First-principles data

compound	case	theory	remark	result
otherwise H-terminated Si(001)-2×1	band of the symmetric Si-H stretch of SiH2 bonded to Cl and Ge (one mode per cell) at the reacting site after the step SiH2Cl2(g) → SiH2Cl* + Cl* (at the two atoms of one dimer (bare Si and bare Ge)), supercell cross-section 2.4 nm²	rev-vdW-DF2	the product may have lower forms	harm. freq. 2122 cm-1
amorphous SiO2 surface carrying 4.1 × 10¹⁴ OH/cm²	band of the bend of CH bonded to two C and Hf (mixed with the C-C stretch of CH bonded to two C and Hf; the 3rd highest in wavenumber of 5 such; 2 modes per cell) at the reacting site before the step O-H* + O-Hf(C5H5)(NMe2)2* → (O)2Hf(C5H5)(NMe2)* + HNMe2 (earlier: HfCp(NMe2)3 binds at O-H and loses NMe2 as HNMe2), supercell cross-section 1.5 nm²	r2SCAN+rVV10	such values missed their lab check in r2SCAN+rVV10; one small patch, and a learned potential made the glass	intensity-weighted average harmonic wavenumber 1037 cm-1; harmonic frequency with H replaced by D 787 cm-1